Simulation summary

crystal & symmetry & theory & remark & result \\
\hline
aluminum rhodium oxide (AlRhO3) & P63/mmc, No. 194 & r2SCAN & - & electron effective mass 1.36 m_e \\
RbNaSiO3 & P21, No. 4 & r2SCAN, of the electrons alone, at long wavelengths & - & refractive index (RI) 1.588; double refraction 0.016 \\
lithium barium germanide (LiBaGe2) & Pnma, No. 62 & r2SCAN & - & net spin moment 0.00 μB/atom \\
Li3AlF6 & R-3 & r2SCAN & - & εs 7.5 \\
DyCl3 & C2/m & HSE06 & 4f levels left out & calculated minimum vertical gap between the valence and conduction bands 6.09 eV \\
TcRh3 & P63/mmc & PBEsol & - & net spin moment 0.00 μB/atom \\
CsMoO2(AsO4) & Fddd & r2SCAN & - & enthalpy of formation -1.89 eV/atom \\
Dy2OSe2 & Pnma, No. 62 & r2SCAN & 4f levels left out & calculated band-gap energy 2.16 eV \\
K2GeO2 & P212121 & r2SCAN+rVV10 & - & enthalpy of formation -1.63 eV/atom \\
AgGaGeTe4 & I-4, No. 82 & r2SCAN+rVV10 & - & enthalpy of formation -0.19 eV/atom \\
TaO2F & P4/mmm, No. 123 & r2SCAN & - & high-frequency relative permittivity 4.17 \\
Ba3P6O6N8 & P-3, No. 147 & HSE06 & - & enthalpy of formation -1.69 eV/atom \\
OsIr4PtBe4 intermetallic & P4/mmm, No. 123 & r2SCAN & - & enthalpy of formation -0.53 eV/atom \\
gold gallium antimonide (Au2Ga2Sb) & I4/mmm, No. 139 & r2SCAN & - & crystallographic density Dx 11.01 g/cm^3; energy above the convex hull of competing phases 158 meV/atom; E_coh per atom 3.05 eV/atom; density of states at the Fermi level 0.33 per eV per atom \\
TlTaBr5Cl3 & P-1, No. 2 & HSE06 & - & calculated band-gap energy 2.65 eV \\
YScAu intermetallic & Pnma, No. 62 & PBEsol & - & mean linear thermal expansion coefficient at 300 K (full QHA, PBEsol) 11.2 ×10⁻⁶ K⁻¹; magnitude ratio of negative to positive mode contributions to the CTE at 300 K (PBEsol) 0.0 % \\
potassium yttrium copper sulfide (KY2CuS4) & Cmcm, No. 63 & DD-r2SCANH with spin-orbit coupling & - & smallest vertical gap relative to the band gap Eg, both from DD-r2SCANH 0.13 eV \\
titanium indium nitride (TiIn12N2) & P-3m1, No. 164 & r2SCAN+rVV10 & - & enthalpy of formation -0.19 eV/atom \\
Ti3Nb3HgIn intermetallic & R3, No. 146 & linear response in PBEsol & - & electron-phonon coupling constant 1.23 \\
niobium gallium boride (Nb3GaB4) & P-6m2, No. 187 & PBEsol & - & Allen–Dynes logarithmic average frequency 32.5 meV; London penetration depth λL in the clean limit 42 nm; ξ0 (clean limit) 2268 nm; product λ⟨ω²⟩ of EPC constant and mean square phonon frequency 819 meV² \\
Zr4P3Cl2 & P-3m1, No. 164 & rev-vdW-DF2 & - & crystallographic density Dx 4.87 g/cm^3; density of states at the Fermi level 0.40 per eV per atom \\
Ba2Sb & I4/mmm & r2SCAN+rVV10, for the best-conducting or the mean polarisation & above a zero of ε1 at 0.91 eV that is too damped to count & lowest plasmon energy (best-conducting or mean polarization) 9.01 eV \\
Hg(NH2)Cl & Pmma, No. 51 & r2SCAN+rVV10 & - & mean atomic volume 14.9 Å^3/atom \\
cesium potassium oxide (CsKO) & P4/nmm, No. 129 & r2SCAN & - & crystallographic density Dx 4.27 g/cm^3; energy above the convex hull of competing phases 32 meV/atom; E_coh per atom 2.57 eV/atom \\